The etch step *ZrF2 + HF(g) → *ZrF2-F + H (on 1 O) (HF splitting its H-F bond) on fluorinated monoclinic ZrO2(001), with 7.5 bridging F per nm² (1.07 nm² cell) was studied in r²SCAN+rVV10, where its product-state length of the new Zr-F bond equals 1.93 Å.